unsupported 8-cation-layer (011) slab cleaved from ferroelectric o-ZrO2 (Pca21), polar axis c, with 1 × (O added as a peroxide) on each face per 38 Å² cell, faces named by its polarization as cut
functional: r2SCAN+rVV10
remark: not checked against measurements; the film left that phase as it relaxed, and what it became depends on the search; the k-mesh can miss a band edge
IE (positive polar face): 6.37 eV
IP (P⁻ surface): 6.38 eV
electron affinity (EA) on the face with positive polarisation charge: 2.40 eV
EA (negative polar face): 2.41 eV
calculated VBM–CBM gap (counting any surface states): 3.97 eV

an isolated pair of neutral Zn and Xe atoms, lowest electronic state found, spin-unrestricted
functional: scalar-relativistic r2SCAN
⟨S^2⟩ at 1.3 Å separation: 0.00
⟨S^2⟩ at 1.4 Å separation: 0.00
⟨S^2⟩ at 1.5 Å separation: 0.00
⟨S^2⟩ at 1.6 Å separation: 0.00
⟨S^2⟩ at 1.8 Å separation: 0.00
⟨S^2⟩ at 2 Å separation: 0.00

diffusion of the pair of substitutional As and a vacancy on Si sites along the Σ7 (321)[-111] symmetric tilt grain boundary in diamond-cubic Si, charge 0
functional: DD-PBE0
remark: not checked against measurements
segregation energy relative to the same defect in bulk Si (negative = favorable): -2.31 eV

alpha-quartz silica (space group P3_221, No. 154), O–C complex (O_i–C_Si), charge 0
functional: r²SCAN
O Bader charge (one atom, 3.0 Å from the defect center): -1.61 e
Si Bader charge (one atom, 3.2 Å from the defect center): 3.23 e
Si Bader charge (one atom, 3.3 Å from the defect center): 3.23 e
O Bader charge (one atom, 3.3 Å from the defect center): -1.61 e
q_Bader(O) averaged over 2 atoms 3.4 Å from the defect center: -1.62 e
O Bader charge (one atom, 3.7 Å from the defect center): -1.61 e

bare TiN(100) slab, reaction SiMe2(NMe2)2 → C6H17N2Si* + H* (by C-H scission, with the H going to the surface's N; SiMe2(NMe2)2 = bis(dimethylamino)dimethylsilane), 1.16 nm² cell
functional: optB88-vdW//r2SCAN+rVV10
remark: r2SCAN+rVV10 missed its lab check on barriers
reaction barrier from the adsorbed state: 1.40 eV
TS energy relative to separated reactants: 0.00 eV

layered hexagonal (held flat) GaN with Sc on 25% of the cation sites, with the dopants filling whole columns along c, stress-free, Ga36Sc12N48 cell
functional: r2SCAN+rVV10
mean atomic charge of Ga from Bader analysis: 1.68 e
mean atomic charge of Sc from Bader analysis: 1.90 e
mean atomic charge of N from Bader analysis: -1.74 e

clean α-Al2O3(0001) surface, etch step (*Br)2(*O)3AlBr → the surface without it + AlBr3(g) (AlBr3 leaving; once the site has reacted with 3 HBr), 1.37 nm² cell
functional: r2SCAN+rVV10
calculated energy gap Eg of the thin slab with its surface states prior to the reaction: 4.49 eV

C-type dysprosium oxide, Mo in an interstitial position (Mo_i), in the growth that favours it most, with chemical potentials relative to the elements of 0 eV for Mo
functional: r2SCAN with HSE06 band edges
remark: a lower state may be missing; the guest's 4f shell is frozen; not checked against measurements
formation energy in the +2 charge state with the Fermi level at the valence band maximum: -2.06 eV
formation energy in the +1 charge state with the Fermi level at the valence band maximum: 1.10 eV
formation energy in the 0 charge state with the Fermi level at the valence band maximum: 5.28 eV